First-principles data

[a test of r2SCAN+rVV10's magnetic order (no splitting calculated)] CsMnTe2 [No. 119]: average altermagnetic spin splitting (HSE06) = 0.000 eV
[a study of an altermagnet's splitting in HSE06 (with r2SCAN+U's k-mesh correction)] CrCuO5V [No. 15] (remark: from a coarse k-mesh): average altermagnetic spin splitting (HSE06) = 0.085 eV